DFT (r2SCAN) run on tetragonal TbIr2Si2 (space group P4/nmm) finished: spectral width of the indefinite-permittivity range = 0.00 eV, absorptive part ε_2 of the interband dielectric function averaged from 800 to 2500 nm = 31
DFT (r2SCAN) run on orthorhombic CaMg3Cu (space group Cmmm) finished: spectral width of the indefinite-permittivity range = 0.00 eV, absorptive part ε_2 of the interband dielectric function averaged from 800 to 2500 nm = 41
DFT (r2SCAN) run on tetragonal BaMg2PtSi (space group I4mm) finished: spectral width of the indefinite-permittivity range = 0.00 eV, absorptive part ε_2 of the interband dielectric function averaged from 800 to 2500 nm = 17
DFT (r2SCAN) run on CuZn15 (space group P-6m2) finished: spectral width of the indefinite-permittivity range = 0.00 eV, absorptive part ε_2 of the interband dielectric function averaged from 800 to 2500 nm = 30